Mo₃Al (space group Pm3̄n, No. 223)
functional: PBEsol on rescaled r²SCAN geometries
remark: not checked against measurements
bulk ballistic G/A along [001] (T = 300 K): 0.556 ×10¹⁵ S/m²

WSi₂ (tungsten disilicide) (space group I4/mmm, No. 139)
functional: RPBE on rescaled r²SCAN geometries
remark: not checked against measurements
bulk ballistic G/A along [110] (T = 300 K): 0.133 ×10¹⁵ S/m²

IrAl (space group Pm3̄m, No. 221)
functional: PBEsol on rescaled r²SCAN geometries
remark: not checked against measurements
bulk ballistic G/A along [001] (T = 300 K): 0.343 ×10¹⁵ S/m²

ZrN (zirconium nitride) (space group Fm3̄m, No. 225)
functional: PBEsol on rescaled r²SCAN geometries
remark: not checked against measurements
bulk ballistic G/A along [111] (T = 300 K): 1.18 ×10¹⁵ S/m²

CoAl (cobalt aluminide) (space group Pm3̄m, No. 221)
functional: RPBE on rescaled PBEsol geometries
remark: not checked against measurements
bulk ballistic G/A along [101̄] (T = 300 K): 0.419 ×10¹⁵ S/m²

Rh (rhodium metal) (space group Fm3̄m, No. 225)
functional: RPBE on rescaled r²SCAN geometries
remark: not checked against measurements
bulk ballistic G/A along [011] (T = 300 K): 2.26 ×10¹⁵ S/m²

TiSi₂ (titanium disilicide) (space group Cmcm, No. 63)
functional: r2SCAN meta-GGA
remark: not checked against measurements
bulk ballistic G/A along [001] (T = 300 K): 0.375 ×10¹⁵ S/m²

NbAs (niobium arsenide) (space group I4₁md, No. 109)
functional: PBEsol + non-self-consistent spin-orbit coupling on rescaled r²SCAN geometries
remark: not checked against measurements
bulk ballistic G/A along [110] (T = 300 K): 0.0523 ×10¹⁵ S/m²